| Formula | Symmetry | Case | Method | Remark | r2SCAN final-state (FS) energy of NH3 split into neighbouring adsorbates [eV] |
|---|---|---|---|---|---|
| (001) TiNb4C4 surface | I4/m, No. 87 | - | r²SCAN | on (001), N next to Nb, H to Nb and Ti | -1.66 |
| La5Ge3 | P63/mcm | (0001) surface | r²SCAN | on the La side of (0001), next to La | -2.44 |
| (112) Ca3Au4In7 surface | C2/m, No. 12 | - | r²SCAN | on (112), N next to Ca and In, H to Au and In | -0.04 |
| (010) EuMg2Ag surface | Cmcm, No. 63 | - | r²SCAN | on (010), next to Eu and Mg | -1.90 |
| (01-12) Ca9Sn3O2 surface | P-3m1, No. 164 | - | r²SCAN | on (01−12), N next to Ca, H to O | -0.63 |
| (100) Ni2Ge surface | Pnma, No. 62 | - | r²SCAN | on (100), N next to Ge and Ni, H to Ni | -0.16 |
| (112) TiNbAl6 surface | P4/mmm, No. 123 | - | r²SCAN | on (112), N next to Al and Ti, H to Ti | -1.72 |
| (110) Heusler Co2FeSn surface | Fm-3m, No. 225 | - | r²SCAN | on (110), next to Co and Fe | -0.78 |
| Sr3FeN3 | P63/m | (10-11) surface | r²SCAN | on (10−11), N next to Sr, H to N | -1.48 |
| (001) TiTa2Nb2 surface | I4/mmm, No. 139 | - | r²SCAN | on the Ti side of (001), N next to Ti, H to Nb and Ti | -2.34 |
| (10-12) MnCoGe surface | P6_3mc, No. 186 | - | r²SCAN | on the first side of (10−12), next to Co and Mn | -0.57 |
| (11-21) CrSi2-type NbGe2 surface | - | - | r²SCAN | on (11−21), N next to Nb, H to Ge and Nb | -0.64 |